HSE06 run on Tl3P11 (Cm) finished: scattering efficiency of the strongest Raman line between 150 and 450 cm⁻¹ in HSE06 = 2112.1 10⁻⁹ per cm and steradian, scattering efficiency of all the Raman lines between 150 and 450 cm⁻¹, longitudinal ones aside, in HSE06 = 7319.7 10⁻⁹ per cm and steradian, share of the strongest Raman line between 150 and 450 cm⁻¹ in the spectrum's area, in HSE06 = 15 %